Calculated properties

With HISS, we obtain for an O vacancy with added 2 F near the interface of SiO2 on Si0.75Ge0.25(001) strained to Si (distance from interface 1 into the amorphous SiO₂: 5.6 Å) (remark: one site in one model; its depth differs with its charge; not checked against measurements) an E_bind(2 F) referenced to free atoms, positive for binding, q = 0 for both initial and final states of 11.60 eV, a binding energy vs. 2 free F atoms (bound if > 0), Fermi energy at the valence-band maximum of Si₀.₇₅Ge₀.₂₅ of 11.60 eV, an E_b(2 F), free-atom reference, positive if bound, E_F = E_VBM + E_g/2 of Si₀.₇₅Ge₀.₂₅ of 11.60 eV and an E_b(2 F), free-atom reference, positive if bound, E_F at E_C(Si₀.₇₅Ge₀.₂₅) of 11.60 eV.
With DFT-r2SCAN, we obtain for an O vacancy with 2 F atoms added near the interface between orthorhombic Hf₀.₅Zr₀.₅O₂(100) and amorphous SiO₂ (0.7 Å deep in the o-phase Hf₀.₅Zr₀.₅O₂, relative to interface 1) (remark: one site in one model; a lower state of another sort isn't counted; not checked against measurements) a binding energy (positive if bound) relative to 2 free F atoms (Fermi level at the VBM of orthorhombic Hf0.5Zr0.5O2) of 4.33 eV and a binding energy (positive if bound) relative to 2 free F atoms (Fermi level at mid-gap of orthorhombic Hf0.5Zr0.5O2) of 8.78 eV.
Calculations on an N vacancy decorated with 2 F atoms in the interfacial region of Al₂O₃ on GaN(0001) (distance from interface 2 0.9 Å, within GaN, (0001̄) N-face in contact with Al₂O₃) with DFT-r2SCAN (remark: one site in one model; includes a wider rearrangement of the stack; its depth differs with its charge; not checked against measurements) yield an E_bind(2 F) referenced to free atoms, positive for binding, q = +1 for both initial and final states of 9.42 eV, an E_b(2 F), free-atom reference, positive if bound, E_F = E_VBM + E_g/2 of GaN of 9.42 eV and an E_b(2 F), free-atom reference, positive if bound, E_F at E_C(GaN) of 9.42 eV.
Calculations on an O vacancy with added 2 F near the interface of SiO2 on Si(001) (model 2) (distance from interface 1 into the amorphous SiO₂: 1.4 Å) with HISS (remark: one site in one model; not checked against measurements) yield an E_bind(2 F) referenced to free atoms, positive for binding, q = 0 for both initial and final states of 10.35 eV, an E_b(2 F), free-atom reference, positive if bound, E_F at E_V(Si) of 10.35 eV, an E_b relative to 2 isolated F atoms (E_b > 0 if bound), E_F at midgap of Si of 10.35 eV and a binding energy relative to 2 atomic F (positive if bound), E_F = E_VBM + E_g of Si of 10.35 eV.
With DFT-r2SCAN, we obtain for near-interfacial V_O defect containing 2 added F atoms, a-SiO₂ on a-InGaZnO₄ (distance from interface 2 into the amorphous InGaZnO₄: 6.3 Å) (remark: one site in one model; an unsure charge correction; a lower structure may be missing; its depth differs with its charge; not checked against measurements) a total binding energy with respect to 2 isolated F atoms (positive = stable), Fermi level at the a-InGaZnO₄ valence band edge of 5.81 eV, an E_b relative to 2 free F atoms (positive if bound), E_F at midgap of a-InGaZnO₄ of 7.32 eV and a total energy gain from adding 2 free F atoms, with the Fermi level at the bottom of the conduction band of amorphous InGaZnO₄ of 8.83 eV.
With DFT-r2SCAN, we obtain for the oxygen vacancy with 2 added fluorine atoms near the interface of Al₂O₃ on Ga-terminated GaAs(001) (0.1 Å into the amorphous Al2O3 from interface 1, the upper cation-terminated (001) face of GaAs against Al2O3) (remark: one site in one model; includes a wider rearrangement of the stack; not checked against measurements) an E_bind(2 F) referenced to free atoms, positive for binding, q = 0 for both initial and final states of 10.36 eV.